DFT results

non-crystalline In–Ga–Zn oxide with [In]:[Ga]:[Zn] = 1:1:2, O atom (bonded to 1 In, 1 Ga and 1 Zn; 3.62 Å from the defect) at an O vacancy holding one H (charge -1; as H on metal; the missing O was bonded to 2 Ga and 1 Zn; nearest metals In at 1.8 Å, Zn at 2.1 Å, Ga at 2.7 Å, In at 3.0 Å and Ga at 3.1 Å) by HSE06 on r2SCAN geometries (remark: such values missed their lab check; a learned potential made the glass; it may ionize in a larger cell; metals trap two of the electrons, and in HSE06 such forms are almost never as stable as charge +1) => ¹⁷O QCC (C_Q) 4.79 MHz
low-density a-InGaZnO₄ model with ρ = 5.24 g·cm⁻³, O atom (bonded to 1 In and 2 Zn; to 2 In and 2 Zn without the defect; 1.92 Å from the defect) at an O vacancy holding one H (charge +1; as H on metal; the missing O was bonded to 1 In, 1 Ga and 1 Zn; nearest metals In at 2.1 Å, Zn at 2.4 Å, Ga at 3.3 Å, In at 3.5 Å and Zn at 3.7 Å) by LAK on r2SCAN geometries (remark: such values missed their lab check; a learned potential made the glass; includes a lasting rearrangement of the glass; the sign means little, as η is near 1) => ¹⁷O QCC (C_Q) 5.20 MHz
non-crystalline In–Ga–Zn oxide with [In]:[Ga]:[Zn] = 2:1:1, O atom (bonded to 2 In, 1 Ga and 1 Zn at 1.84 to 2.25 Å), pristine, quenched model 2 by r2SCAN with semicore states (remark: such values missed their lab check; a learned potential made the glass; the sign means little, as η is near 1) => ¹⁷O QCC (C_Q) -3.01 MHz
In-Zn-O in the amorphous phase (In:Zn at. ratio 2:1), O atom (neighbours In at 2.13 Å (which has 6 O), In at 2.16 Å (4 O), In at 2.20 Å (5 O), In at 2.57 Å (6 O); 2.88 Å from the defect) at an O vacancy holding one H (charge -1; as H on metal; the missing O was bonded to 3 In; nearest metals In at 2.0 Å, In at 2.0 Å, In at 2.2 Å, In at 3.3 Å and In at 3.8 Å) by LAK on r2SCAN geometries (remark: such values missed their lab check; a learned potential made the glass; the structure isn't a minimum in HSE06; it may ionize in a larger cell; metals trap two of the electrons, and in HSE06 such forms are almost never as stable as charge +1; includes a lasting rearrangement of the glass) => ¹⁷O QCC (C_Q) 2.59 MHz, asymmetry parameter of the nuclear quadrupole interaction 0.78
non-crystalline In–Ga–Zn oxide with [In]:[Ga]:[Zn] = 2:2:1, O atom (bonded to 1 In, 1 Ga and 1 Zn; 3.23 Å from the defect) at interstitial H (charge +1; as a hydroxyl; nearest metals Ga at 2.3 Å, Ga at 2.5 Å, Ga at 2.6 Å, In at 2.7 Å and In at 3.5 Å) by LAK on r2SCAN geometries (remark: such values missed their lab check; a learned potential made the glass; includes a lasting rearrangement of the glass) => ¹⁷O QCC (C_Q) 5.87 MHz
In-Zn-O in the amorphous phase (In:Zn at. ratio 1:5), O atom (bonded to 4 Zn at 1.92 to 2.02 Å) (the higher in coupling of 2 such), pristine, quenched model 2 by r²SCAN (remark: such values missed their lab check; a learned potential made the glass) => ¹⁷O QCC (C_Q) 1.69 MHz, asymmetry parameter of the nuclear quadrupole interaction 0.37
non-crystalline In–Ga–Zn oxide with [In]:[Ga]:[Zn] = 2:1:2, O atom (bonded to 3 In at 2.08 to 2.11 Å), pristine, quenched model 2 by r2SCAN with semicore states (remark: such values missed their lab check; a learned potential made the glass; the sign means little, as η is near 1) => ¹⁷O QCC (C_Q) -3.79 MHz
Ga-Zn-O in the amorphous phase (Ga:Zn at. ratio 5:1), O atom (bonded to 3 Ga; 3.41 Å from the defect) at interstitial H (charge -1; as H on metal; nearest metals Ga at 1.6 Å, Ga at 2.4 Å, Ga at 2.9 Å, Ga at 3.0 Å and Zn at 3.1 Å) by LAK on r2SCAN geometries (remark: such values missed their lab check; a learned potential made the glass; usually not the lowest form at this charge) => ¹⁷O QCC (C_Q) 6.01 MHz
amorphous In-Ga-Zn oxide (In:Ga:Zn = 2:1:3), O atom (bonded to 2 In, 1 Ga and 1 Zn at 1.94 to 2.24 Å), defect-free, quenched sample 2 by HSE06 on r2SCAN geometries (remark: such values missed their lab check; a learned potential made the glass) => ¹⁷O QCC (C_Q) 2.76 MHz
In-Zn-O in the amorphous phase (In:Zn at. ratio 1:1), O atom (bonded to 2 In and 2 Zn; 3.01 Å from the defect) at interstitial H (charge -1; as a hydroxyl; nearest metals Zn at 2.3 Å, In at 2.5 Å, In at 2.6 Å, In at 2.8 Å and In at 2.8 Å) by r²SCAN (remark: such values missed their lab check; a learned potential made the glass; metals trap two of the electrons, and in HSE06 such forms are almost never as stable as charge +1; includes a lasting rearrangement of the glass) => ¹⁷O QCC (C_Q) 3.50 MHz, asymmetry parameter of the nuclear quadrupole interaction 0.59
In-Ga-O in the amorphous phase (In:Ga at. ratio 1:1), O atom (bonded to 2 In and 1 Ga; 3.74 Å from the defect) at an O vacancy (charge +2; the missing O was bonded to 1 In and 2 Ga; nearest metals Ga at 1.7 Å, Ga at 1.8 Å, In at 2.1 Å, Ga at 3.0 Å and Ga at 3.2 Å) by r²SCAN (remark: such values missed their lab check; a learned potential made the glass) => ¹⁷O QCC (C_Q) 3.73 MHz, asymmetry parameter of the nuclear quadrupole interaction 0.85
amorphous Ga-Zn oxide (Ga:Zn = 1:5), O atom (bonded to 2 Ga and 1 Zn; 3.23 Å from the defect) at an O vacancy holding one H (charge +1; as H on metal; the missing O was bonded to 2 Ga and 1 Zn; nearest metals Ga at 1.7 Å, Zn at 1.8 Å, Ga at 3.0 Å, Zn at 3.5 Å and Zn at 3.5 Å) by HSE06 on r2SCAN geometries (remark: such values missed their lab check; a learned potential made the glass; includes a lasting rearrangement of the glass) => ¹⁷O QCC (C_Q) 6.38 MHz
In-Zn-O in the amorphous phase (In:Zn at. ratio 1:3), O atom (bonded to 4 Zn; 3.97 Å from the defect) at interstitial H (charge +1; as a hydroxyl; nearest metals Zn at 2.2 Å, Zn at 2.3 Å, In at 2.7 Å, In at 2.8 Å and Zn at 2.9 Å) by LAK on r2SCAN geometries (remark: such values missed their lab check; a learned potential made the glass) => ¹⁷O QCC (C_Q) 1.54 MHz
non-crystalline In–Ga–Zn oxide with [In]:[Ga]:[Zn] = 3:1:2, O atom (bonded to 1 Ga and 2 Zn; to 1 Ga and 3 Zn without the defect; 2.60 Å from the defect) at an O vacancy (charge +2; the missing O was bonded to 1 In, 1 Ga and 2 Zn; nearest metals Zn at 2.0 Å, Zn at 2.3 Å, In at 2.6 Å, Ga at 2.6 Å and In at 3.3 Å) by r²SCAN (remark: such values missed their lab check; a learned potential made the glass; the sign means little, as η is near 1) => ¹⁷O QCC (C_Q) -4.18 MHz, asymmetry parameter of the nuclear quadrupole interaction 0.90
non-crystalline In–Ga–Zn oxide with [In]:[Ga]:[Zn] = 1:3:2, O atom (bonded to 1 Ga and 3 Zn; 3.20 Å from the defect) at an O vacancy (charge 0; the missing O was bonded to 1 In, 1 Ga and 2 Zn; nearest metals Ga at 1.5 Å, Zn at 1.5 Å, Zn at 2.3 Å, In at 2.7 Å and Ga at 3.4 Å) by HSE06 on r2SCAN geometries (remark: such values missed their lab check; a learned potential made the glass) => ¹⁷O QCC (C_Q) 2.69 MHz
In-Ga-O in the amorphous phase (In:Ga at. ratio 2:1), O atom (bonded to 4 In at 2.07 to 2.34 Å), pristine, quenched model 2 by r²SCAN (remark: such values missed their lab check; a learned potential made the glass) => ¹⁷O QCC (C_Q) 2.50 MHz, asymmetry parameter of the nuclear quadrupole interaction 0.56